isolated slab with 6 metal-atom layers built from bulk P21/c ZrO2 in the (-111) orientation, 1 substitutional Sr (Zr site, second cation layer) and 1 V_O per 44 Å² supercell, clean slab by one-shot HSE06 on r²SCAN+rVV10 orbitals and geometries (remark: the same calculation in r2SCAN+rVV10 missed its lab check; includes a move of the O vacancy to the surface) -> Sr dopant segregation energy from the center of the film (negative favors segregation) -0.756 eV per Sr